Calculated properties

Formula & Symmetry & Method & Ideal switching field [MV/cm] \\
\hline
AlO(OH) & Pmn21 & a switching path (energies and Berry phases in PBEsol) & 4.0 \\
Li$_2$O$_6$TeZr & R3 & a switching path (energies and Berry phases in r²SCAN) & 8.5 \\
AlFeO$_3$ & R3c & a switching path (energies and Berry phases in r²SCAN+U) & 34.9 \\
Br$_3$Cl$_3$Mg$_2$Na$_2$ & R3 & a switching path (energies and Berry phases in r²SCAN) & 12.9 \\
F$_6$Li$_2$MnPb & R3 & a switching path (energies and Berry phases in r²SCAN+U) & 83.2 \\
BaF$_4$Sn & P4/nmm & a switching path & 0.0 \\
tetragonal zircon BiVO4 & I41/amd & a symmetry test for polarity (on r²SCAN's structure) & 0.0 \\
WOSBr & C2 & a switching path (energies and Berry phases in r²SCAN+rVV10) & 1.1 \\